At the PBEsol level, a neutral vacant Ba site in Ca3Ba3As2P4 (P-62m, No. 189) (36-atom cell) shows a computed electronic gap between occupied and empty levels of 0.000 eV.
According to PBEsol+D3, Bi substituting for S in Cd4SSeTe2 (I-42m) (1 in 4) has a computed electronic gap between occupied and empty levels of 0.000 eV.
At the DD-r2SCANH level, Zr substituting for Y in KYIn2Cl6 (R3) (1 in 4) shows a computed electronic gap between occupied and empty levels of 3.233 eV, a total magnetic moment per cell of 1 μ_B and a largest atomic spin magnetic moment of 0.720 μ_B.
At the PBEsol+SOC level, a Cr atom occupying a Ru lattice site in FeSi-type RuSi (1 in 16) shows a computed electronic gap between occupied and empty levels of 0.000 eV.